First-principles data

Al10 Mo1 Ti1 (No. 149), neutral Al-site vacancy (VAl) (site 3 of 5), vs. pure elements, 36 atoms/cell by PET-OMat-S (machine-learned potential) -> ΔE$_f$ 1.65 eV
Mg1 Sc1 (No. 166), neutral Mg self-interstitial (Mg$_\text{i}$), scandium-rich, 32 atoms/cell by PBEsol -> ΔE$_f$ 1.70 eV